With r2SCAN+rVV10, we obtain for Na4SnSe4 [P-421c] a volume of 26 Å³/atom.
With r2SCAN+rVV10, we obtain for HfBBi [P63/mmc] (spin-restricted) an energy of formation of -0.6 eV/atom.
Calculations on La2PtI2 [P-3m1] with vdW-DF-cx yield an energy of formation of -1.3 eV/atom.
With DFT (r2SCAN), we obtain for UZrPN2 [P3m1] (remark: the magnetic order is undecided) a net moment of 0.0 μB/atom.
Calculations on LaRu2As2 [I4/mmm] with r2SCAN+rVV10 yield a bulk modulus of 112 GPa.
When Ce3B2N4 (Immm) is measured, the density is 6.86 g/cm³ (orthorhombic, single crystal, calculated from X-ray cell). Calculations on Ce3B2N4 [Immm] with DFT (r2SCAN) yield a density of 7.10 g/cm³ and a states at Fermi level of 0.63 per eV per atom.
Calculations on barium hexafluorohafnate [Cmme] with hybrid DFT (HSE06) yield a calculated band gap of 9.4 eV.
Calculations on BPH2F6 [P21/m] with r2SCAN+D4 yield a net moment of 0.0 μB/atom.